DFT results

Task: estimate the AM05 result for trigonal NbTaFeBa3O9 in P3m1 (remark: doubtful: it includes the strain energy of another functional's geometry).
Answer: ΔH_mix relative to Ba3FeTa2O9 (P-3m1) and Ba3FeNb2O9 (P-3m1) -31.40 meV per atom